First-principles data

| Crystal | Symmetry | System | Theory | Remark | Result | experimental value |
|---|---|---|---|---|---|---|
| 1T-PdSe₂ | P3̄m1, #164 | - | DFT-r2SCAN | - | lattice parameter a 3.758 Å; lattice parameter c 5.032 Å; theoretical density 7.133 g/cc; nearest-neighbor distance averaged over all atoms 2.527 Å; shortest Se–neighbor distance in the first coordination shell 2.527 Å; largest Se–ligand distance in the first coordination shell 2.527 Å | PdSe2 (distorted pyrite-type orthorhombic, Pbca): density 6.77 g/cm³ |
| Ba₃Au₂Zn₂P₄ | P3̄m1, #164 | -2% biaxial strain parallel to (0001) | DFT-HSE06 | - | calculated energy band gap 0.0 eV | - |
| RhNi3Ag4 | R3m | - | N12 | doubtful: it includes the strain energy of another functional's geometry | E_form 0.2 eV atom⁻¹ | - |
| CSe2 | R-3m | - | DFT (LDA) | - | orientationally averaged effective hole mass (harmonic average) 0.522 m_0; elastic constant C11 17.97 GPa; elastic constant C12 13.18 GPa; elastic constant C13 0.72 GPa; elastic constant C33 67.64 GPa | - |